Task: estimate the r2SCAN result for a Ga dopant on a C site (Ga_C) in 4H-silicon carbide (polytype 4H, h site of the C sublattice, defect charge -1).
Answer: on-site IFC of Ga (softest axis) 25.0 eV/Å², intermediate principal value of the onsite force-constant tensor Φ_ii of the gallium atom 26.5 eV/Å² and on-site force constant of Ga along the stiffest direction 26.5 eV/Å²

Task: estimate the RPBE on r2SCAN+rVV10 geometries result for one Co atom on free-standing monolayer 1H-MoTe2 with one Te vacancy in the upper face (remark: the same calculation in r2SCAN+rVV10 missed its lab check).
Answer: adsorption energy at the most stable site, relative to the isolated atom (positive = bound) 3.64 eV, transition-state energy for penetration relative to the free atom -0.95 eV, ΔE at the most stable site, relative to an adatom on the defect-free sheet -2.01 eV and transition-state energy for passing through the sheet, relative to an adatom on the pristine sheet 0.68 eV

Task: estimate the ωB97M-V/SMD//B3LYP-D4 result for In-As bond breaking by H2O in the water-solvated In(OH)2(H2O)-AsH2 cluster model of InAs (hydrolytic cleavage in neat water with 3 additional explicit waters) (remark: this method missed its lab check; the metal has fewer neighbors than in many solids, so may react far more easily than its film; the metal may hold too few waters; ωB97M-V's barriers on metals are below measured ones).
Answer: ΔG‡ at 25 °C (maximum rise in G from the reactants or any prior minimum) 98.9 kJ mol⁻¹ and common logarithm of the transition-state theory (TST) rate per bond per second in pure water at 25 °C -4.5

Task: estimate the r2SCAN+rVV10 result for the reaction P=O + H2O → P(OH)-OH of one molecule with one P=O bond in phosphosilicate glass with one P to eight Si (modelled as Si32P4O74) (at one 1.45 Å bond picked for a low transition state, with the attacked P bonded to 4 O, and the double bond's O to 1 P, at the transition state) (remark: the glass is a bond-switching model).
Answer: imaginary normal-mode frequency with the remainder of the glass matrix immobilized 1110 1/cm, distance from the attacked P to the double bond's O 1.54 Å, distance between the attacked P and the O of the molecule 2.01 angstrom, d(O_molecule–H_transferred) 1.25 angstrom and distance from the double bond's O to the transferred H 1.20 Å

Task: estimate the B2GP-PLYP-D3(BJ)//ωB97X-D3(BJ) result for the formation of the SiCl(C2H4)⁺/Cl⁻ ion pair (cation rearranged) in electron collisions with free SiCl2(C2H4) molecules (remark: not checked against measurements).
Answer: thermochemical threshold at 0 K 8.13 eV

Task: estimate the r2SCAN+rVV10 result for the reaction O-H* + Hf(MeCp)2Me(OMe) → O-Hf(MeCp)2Me* + MeOH (Hf(MeCp)2Me(OMe) = methoxo(methyl)bis(methylcyclopentadienyl)hafnium) at a full inhibitor layer of trimethoxy(propyl)silane (bound by Si(nPr)(OMe)3 + H* → SiC5H13O2* + CH4O; 2.5 per nm²) on amorphous HfO2 surface with an OH density of 6.7 nm⁻² (1.19 nm² supercell) (remark: not checked against measurements; a structure isn't fully relaxed; from a constrained structure, not a true saddle; one patch of a glass that a learned potential made).
Answer: TS energy relative to separated reactants 3.79 eV, reaction barrier from the adsorbed state 4.62 eV and ΔE_TS, inhibited minus uninhibited surface, each at its best site 4.50 eV

Q: What does r2SCAN ΔSCF give for an O atom (neighbours Ga at 1.88 Å (which has 4 O), Ga at 1.91 Å (4 O), In at 2.29 Å (5 O); 2.28 Å from the defect) at an O vacancy (charge +2; the missing O was bonded to 2 In and 1 Ga; nearest metals In at 1.9 Å, In at 2.5 Å, Ga at 2.7 Å, Ga at 3.4 Å and In at 3.8 Å) in InGaZnO4 (amorphous, low density, 4.75 g/cm³) (remark: not checked against measurements; a learned potential made the glass; without the cell's charged background, about 0.2 eV higher per unit of positive charge)?
A: The O 1s core-level binding energy shift relative to the O average in the defect-free film is 0.58 eV.

Q: What does r2SCAN on HSE06 geometries give for a missing Si atom (v_Si) in hafnon (hafnium silicate) (spin-1 center in the 0 charge state, symmetry close to C1) (remark: a lower, rearranged state exists; the state is in doubt)?
A: The total spin-up minus spin-down population of the Hf atoms is 0.02 electrons, the total spin-up minus spin-down population of the O atoms is 1.98 electrons and the total spin-up minus spin-down population of the Si atoms is 0.00 electrons.